Calculated properties

| formula | system | method | remark | result |
|---|---|---|---|---|
| Si(100) 2×1 with both atoms of every dimer bearing one Cl | etch step (*Ge)2(*GeCl)SiCl + Cl(g) → (*Ge)2SiCl2 + *GeCl• (Cl• breaking the Si-Ge dimer bond, from the Si side; Ge in place of three of the site's Si neighbours), 1.18 nm^2 surface supercell | r²SCAN+rVV10 | not checked against measurements; without the halogen atom's spin-orbit coupling | adsorption energy of the reactant in the initial state, negative when bound -0.28 eV |
| α-cristobalite SiO2(101) with 4.9 single silanols per nm² | etch step (*O)2SnF2 + H2O(g) → (*O)SnF2(OH) + *OH (H2O breaking the Sn-O back bond; once the site has reacted with 1 HF; Sn in place of the reacting Si atom; the site also has a dative bond to *OH), 1.63 nm² cell | rev-vdW-DF2//r²SCAN+rVV10 | not checked against measurements | energy of adsorption before reaction (negative = favourable) -0.97 eV; energy of reaction (infinitely separated reactants to product) -0.26 eV |